| Formula | Symmetry | Functional | Computed band gap [eV] |
|---|---|---|---|
| Pb2LiO2Br | Pmmn, no. 59 | r2SCAN | 2.49 |